DFT results

| compound | symmetry | functional | result |
|---|---|---|---|
| orthorhombic ordered Hg0.25Cd0.75O | Pmn21, orthorhombic | DFT-r2SCAN | L* value 46; colour parameter a* 1; CIE b* 2; CIELAB chroma 2 |
| orthorhombic rubidium neptunium sulfide Rb3Np2S7 | Cmmm, orthorhombic | r2SCAN+rVV10 | E_form -1.42 eV/atom |